Simulation summary

Compound	Symmetry	Method	Energy of formation [eV per atom]
Pb₂TiHfO₆	P4mm	PBEsol	-2.46
V₃TiC₂Ge₂	P3m1	vdW-DF2	-0.45